DFT results

With mBEEF, we obtain for ZrTaC (P2/m) (remark: doubtful: it includes the strain energy of another functional's geometry) an energy of mixing from Zr2C and Ta2C in the P-3m1 structure of 48.45 meV/atom.